Within r2SCAN+U, Cr2TiO5 in C2/c is found to have an elastic constant (C11) of 294 GPa, an elastic constant (C12) of 128 GPa, an elastic constant (C13) of 136 GPa, an elastic constant (C22) of 392 GPa, an elastic constant (C23) of 138 GPa and an elastic constant (C33) of 369 GPa.
Within r2SCAN+rVV10, Rb2MnSiS4 in Fddd is found to have a band centre from the valence band top (filled shells, S 3p) of -2.43 eV.
rhombohedral K3GdBr3Cl3 in R3 was studied in r2SCAN+rVV10, where its energy above hull equals 46 meV/atom, its cohesive energy equals 3.79 eV/atom and its density equals 2.99 g/cm³.
Within r²SCAN, monoclinic TlAgO(SeO4) in C2/c is found to have an energy of formation of -0.64 eV/atom.